Ag₆BiBr₁₂ (space group No. 148)
functional: r2SCAN+rVV10
nearest-neighbour Ag–Br distance: 2.65 Å
nearest-neighbour Bi–Br distance: 2.85 Å

Ni₂Cu₃Au₄ (space group No. 12)
functional: r2SCAN meta-GGA
nearest-neighbour Ni–Cu distance: 2.57 Å
nearest-neighbour Cu–Au distance: 2.59 Å
nearest-neighbour Ni–Au distance: 2.62 Å

RbNa₂Cd₂F₇ (space group No. 139)
functional: r2SCAN meta-GGA
nearest-neighbour Cd–F distance: 2.17 Å
nearest-neighbour Na–F distance: 2.25 Å
nearest-neighbour Rb–F distance: 3.16 Å

KTl₂PuCl₆ (space group No. 14)
functional: r2SCAN+U
nearest-neighbour Pu–Cl distance: 2.72 Å
nearest-neighbour K–Cl distance: 3.09 Å
nearest-neighbour Tl–Cl distance: 3.14 Å

Rb₃CuCd₂Cl₉ (space group No. 164)
functional: r2SCAN+rVV10
nearest-neighbour Cu–Cl distance: 2.42 Å
nearest-neighbour Cd–Cl distance: 2.58 Å
nearest-neighbour Rb–Cl distance: 3.56 Å

AcPuN₂I (space group No. 11)
functional: r2SCAN+rVV10
nearest-neighbour Pu–N distance: 2.14 Å
nearest-neighbour Ac–N distance: 2.45 Å
nearest-neighbour Pu–I distance: 3.43 Å

CrV₅(PO₄)₆ (space group No. 1)
functional: r2SCAN+U
nearest-neighbour P–O distance: 1.49 Å
nearest-neighbour V–O distance: 1.91 Å
nearest-neighbour Cr–O distance: 1.92 Å

La4Sb3S (space group P2/c)
functional: r2SCAN+rVV10
nearest-neighbour La–S distance: 3.10 Å
nearest-neighbour La–Sb distance: 3.17 Å

C₁₇H₁₇ClIN₃O (space group No. 9)
functional: r2SCAN+rVV10
nearest-neighbour C–H distance: 1.08 Å
nearest-neighbour spacing d(N–N): 1.32 Å
nearest-neighbour C–N distance: 1.35 Å
nearest-neighbour spacing d(C–C): 1.37 Å
nearest-neighbour C–O distance: 1.37 Å
nearest-neighbour C–Cl distance: 1.74 Å

NbGaAl₂ (space group No. 119)
functional: r2SCAN meta-GGA
nearest-neighbour Ga–Al distance: 2.69 Å
nearest-neighbour Nb–Al distance: 2.69 Å

CaYbC2Br (space group P-1)
functional: r2SCAN meta-GGA
nearest-neighbour spacing d(C–C): 1.29 Å
nearest-neighbour Yb–C distance: 2.32 Å
nearest-neighbour Ca–C distance: 2.39 Å
nearest-neighbour Ca–Br distance: 3.02 Å

BiNiIn₂O₆ (space group No. 146)
functional: r2SCAN+U
nearest-neighbour Ni–O distance: 2.11 Å
nearest-neighbour In–O distance: 2.13 Å
nearest-neighbour Bi–O distance: 2.20 Å